DFT results

With r2SCAN, we obtain for a Ge3≡Ge• dangling bond near the Al2O3/Ge(001) interface (0.7 Å into the Ge from interface 1, the upper (001) face of Ge against Al2O3, total charge 0, reaction: Ge-H + H′2 → Ge-H′ + HH′) (remark: one path at one site in one model; an end point may not be fully relaxed; not checked against measurements) an energy of the final state relative to the neutral passivated site alone and H2 in the gas of 0.09 eV.